Simulation summary

Formula & Case & Functional & d_Mg-H [Å] & Distance from Mg to its nearest bonded O neighbour [Å] & Longest Mg–O bond length [Å] \\
\hline
bare MgO(100) surface & surface Mg atom (bonded to H and 5 O; level with the adsorbate-free surface's top heavy atom; one of 2 alike) beside intact adsorbed SiH3(NiPr2), coverage 0.71 per nm² & r2SCAN+rVV10 & 1.96 & 2.03 & 2.20 \\